DFT results

Compound; Symmetry; Theory; Formation energy [eV/atom]
GePb8C; R3m; DFT (r2SCAN); 0.57